Calculated properties

Calculations on Cs₃RbAu₂HCl (space group No. 6) with DFT-PBEsol yield a volume of 39.7 Å³/atom.
With PBEsol+D3(BJ), we obtain for CdPbSSe (space group No. 156) (with the lattice vectors of CdHgSSe) a calculated smallest direct gap of 0.987 eV.
Calculations on ScAlN₂ (space group No. 129) with DFT-r2SCAN yield a volume of 10.0 Å³/atom.
With DFT-PBEsol, we obtain for Ag₂Cu (space group No. 139) a density of states within about 0.2 eV of the Fermi level of 0.278 states/eV per atom, a mean Fermi velocity of 10.59 10⁵ m/s, a Drude plasma energy (mean over directions) of 8.609 eV, a Drude plasma energy (in the basal plane) of 8.597 eV, a Drude plasma energy (along c) of 8.631 eV and a resistivity times mean free path, ρλ (mean over directions) of 8.338 10⁻¹⁶ Ω m².